DFT results

Q: What does HSE12 give for a Cd3Zn3S4Se2(100) slab (C2, #5) (18.1 Å film)?
A: The ionization energy is 6.7 eV.

Q: What does HSE06 give for P substituting for C (P_C) in Ag2CO3 (P21/m, #11) (25% P)?
A: The calculated maximum bandgap in the neighbourhood of the Fermi energy is 1.170 eV and the calculated occupied-unoccupied gap is 0.000 eV.
In experiments on undoped Ag2CO3 (monoclinic, P21/m), the band gap is 2.5 eV.

Task: estimate the PBEsol result for a CrPdAs(001) slab (Pnma, #62) (7.5 Å film) (remark: doubtful: the result may have an error that comes from the set-up or the analysis).
Answer: largest atomic spin magnetic moment 3.126 Bohr magnetons

Task: estimate the r²SCAN result for Pt substituting for Co (Pt_Co) in ZrCo4Au (F-43m, #216) (1 in 16).
Answer: substitution energy -0.9 eV

Task: estimate the r²SCAN result for RuIr2Co (I-4m2, #119).
Answer: DOS within ~0.4 eV of E_F 1.188 states/eV per atom

Task: estimate the r2SCAN+rVV10 result for the (110) surface of BeTlCl3 (C2/m) (13.6 Å film).
Answer: ionization energy 7.1 eV

Q: What does r²SCAN give for Al substituting for Mg (Al_Mg) (11-fold site) in beta′-Mg9Si5 (1 in 18)?
A: The DOS within ~0.4 eV of E_F is 0.142 states/eV per atom.

Task: estimate the HSE06 result for a Nb2Te3(100) slab (C2/m, #12) (18.6 Å film) (remark: doubtful: it includes the strain energy of another functional's geometry).
Answer: E_surf 0.0 J/m^2

Task: estimate the r²SCAN result for the (001) surface of GaO (P41212) (11.2 Å film).
Answer: mean NN distance 1.834 Å, distance between the top and bottom atomic planes of the slab 10.72 Å and minimum interatomic distance 1.774 Å

Task: estimate the r²SCAN result for ordered Rb0.5K2.5As (P3m1, #156) (remark: doubtful).
Answer: directional harmonic mean hole mass ⟨1/m_h*⟩⁻¹ 1.667 m₀

Task: estimate the HSE03 result for a Sr2Ni3(10-10) slab (P-3m1, #164) (3.5 Å film).
Answer: calculated bandgap 0.0 eV

Q: What does r²SCAN give for Mn substituting for Rh (Mn_Rh) (site 1 of 2) in IrRh3 (I4/mmm, #139) (1 in 24)?
A: The DOS within ~0.4 eV of E_F is 1.137 states/eV per atom, the spin polarization ratio near the Fermi energy is 0.16 % and the largest atomic spin magnetic moment is 3.786 Bohr magnetons.

Q: What does LDA give for Rb2RuCl4Br2 (I4/mmm, #139)?
A: The enthalpy of formation is -1.4 eV atom⁻¹.

Task: estimate the HSE06 result for a neutral Ti-on-Al antisite in TiAlN2 (I-42d) (32-atom cell).
Answer: DOS within ~0.4 eV of E_F 0.292 states/eV per atom

Task: estimate the r²SCAN result for a neutral N interstitial (N_i) in TaMo (P4mm, #99) (24-atom cell).
Answer: greatest distance moved by any host atom 0.264 Å

Q: What does r²SCAN give for Ba2Cu2Cr2TeS5 (Pm, #6)?
A: The enthalpy of formation is -1.2 eV atom⁻¹.

Task: estimate the HSE06 result for Zr2TiNbN4 (P4mm, #99).
Answer: DOS within ~0.4 eV of E_F 0.299 states/eV per atom

Task: estimate the LDA result for neutral Pb on the Se site (Pb_Se) (site 6 of 6) in MgPb3Sn2Se6 (P3m1, #156) (36-atom cell, from the pure elements) (remark: doubtful: it includes the strain energy of another functional's geometry).
Answer: E_form 3.1 eV

Task: estimate the r²SCAN result for a γ-SrRh2As2(101) slab (7.6 Å film).
Answer: mean NN distance 2.544 Å, distance between the top and bottom atomic planes of the slab 6.647 Å and minimum interatomic distance 2.341 Å

Q: What does LDA give for an isolated sheet of Mg2SeI2 (R-3m, #166) (3 layers)?
A: The ionization energy is 6.3 eV.

Task: estimate the BLYP result for HfAu5 (C2/m, #12) (remark: doubtful: it includes the strain energy of another functional's geometry).
Answer: enthalpy of formation -0.2 eV atom⁻¹

Q: What does LDA give for Si substituting for N (Si_N) (site 4 of 5) in ordered Sc0.75Ga0.25N (Pmmm, #47) (12.5% Si) (remark: doubtful)?
A: The net magnetic moment of the simulation cell (spin only) is 0.000 Bohr magnetons and the largest atomic spin magnetic moment is 0.000 Bohr magnetons.

Q: What does PBEsol give for Ca2Mg3Y (P4/mmm, #123) (remark: without LO-TO splitting)?
A: The highest Γ-point phonon frequency is 215 cm-1.

Task: estimate the LDA result for a neutral O interstitial (O_i) in Y8As4PSe3 (R-3m, #166) (32-atom cell, from the pure elements) (remark: doubtful: it includes the strain energy of another functional's geometry).
Answer: E_form -3.5 eV